First-principles data

1. nitrogen dangling bond with three Ga neighbours plus an added H atom, near the interface of Si3N4 grown on the polar faces of GaN, 1.0 Å deep in GaN, interface 2, N-face (000-1) GaN/Si3N4: r2SCAN meta-GGA (remark: one site in one model; the defect moves or rebonds away from this site; a lower structure may be missing; not checked against measurements) hydrogen binding energy (> 0 if bound) relative to the interstitial 4.9 Å within GaN, E_F at mid-gap of GaN 1.40 eV, binding energy of H (positive for bound) referenced to the H interstitial 4.9 Å deep in GaN, E_F at the conduction-band minimum of GaN 1.40 eV
2. uncovered (111) face of rhodium, Cl atom (in Cl2MoO; bonded to Mo) of reacted MoOCl4 (split into Cl2MoO (on Rh) and 2 × Cl (on Rh)), at a coverage of 1.01/nm²: r2SCAN ΔSCF on r2SCAN+rVV10 geometries (remark: not checked against measurements; other products may be lower) BE(Cl 2p3/2) + Φ(adsorbate-free surface) − BE(Cl 2p3/2, Cl bonded to Mo in MoOCl4 gas) -2.46 eV, Cl 2p3/2 BE shift, initial-state part (adsorbate-free surface WF added, reference: Cl bonded to Mo in gas-phase MoOCl4) -0.42 eV, electronic relaxation part of the work-function-corrected chlorine 2p3/2 XPS shift vs. Cl attached to Mo in MoOCl4 vapour (Φ of the adsorbate-free surface added) -2.04 eV
3. adsorbate-free GaN(10-10), reaction H2O → OH* + H* (dissociative adsorption), 0.99 nm² supercell: HSE06-D3(BJ)//r2SCAN+rVV10 (remark: not checked against measurements) overall reaction energy, from the separated reactants to the product -2.08 eV, reaction energy ΔE, separated reactants → product, at the most favorable site found -2.46 eV
4. a-In-Zn-O (cation ratio In:Zn = 2:1), O atom (bonded to 4 In; 3.12 Å from the defect) at an O vacancy holding one H (charge +1; as H on metal; the missing O was bonded to 3 In and 1 Zn; nearest metals Zn at 2.0 Å, In at 2.1 Å, In at 2.2 Å, In at 2.8 Å and In at 3.5 Å): HSE06 on r2SCAN geometries (remark: such values missed their lab check; a learned potential made the glass) nuclear quadrupole coupling constant C_Q of ¹⁷O 3.90 MHz
5. α-bismuth(III) telluride, substitutional K impurity at the Bi site: HSE06 hybrid DFT (remark: spin-orbit coupling matters here, and is left out; this method missed its lab check) (0/2-) defect level above the top of the valence band 0.11 eV, (0/2-) defect level below the bottom of the conduction band 0.75 eV
6. alpha-Al2O3 in R-3c, Hf on Al's site next to Zr on Al's site, in its lowest form at each charge: HSE06 hybrid DFT (remark: the supercell may bias an open shell's anisotropy; not checked against measurements) dE_f/dε_∥ ((001) biaxial strain, tension positive, charge state -1, E_F = E_VBM) -686 meV/%, strain sensitivity of the defect formation energy under [100] uniaxial tensile stress, signed minimum over orientations (q = -1, Fermi level at VBM) -280 meV/%, max. dE_f/dε over orientations (uniaxial stress ∥ [100], tensile ε > 0, q = -1, E_F = E_VBM) -219 meV/%
7. initially unpassivated aluminum (100) surface with iodine adsorbed to an areal density of 3.1 atoms/nm², 1.27 nm² supercell: r2SCAN+rVV10 (remark: a rebuilt layer, which a real surface needn't reach) mean net atomic charge (Bader) of added I with 2 Al neighbors -0.74 e, mean I-Al bond length for added I bonded to 2 Al 2.742 angstrom
8. (0001)-oriented wurtzite-type Al0.67Sc0.33N between Ru(0001) electrodes at zero bias, 8 cation planes thick, ordered alloy with zigzag chains of the rarer cation, hcp Ru strained to fit the film, abrupt single-domain model, with 1/3 N removed for each outermost cation at its top interface, polarized away from the top interface, planes counted from the interface that the polarization points away from: r2SCAN+rVV10 (remark: not checked against measurements) electronic density of states D(E_F) in cation layer 7 0.014 per eV per cation, electronic density of states D(E_F) in cation layer 8 0.052 per eV per cation